Calculated properties

FeIr2 (space group Immm) by r²SCAN -> largest local moment 3.00 Bohr magnetons, magnetic polarization J 0.74 T, magnitude of the spin polarization at the Fermi level 15 %, FM stabilisation energy against the most favourable competing order 45 meV per magnetic atom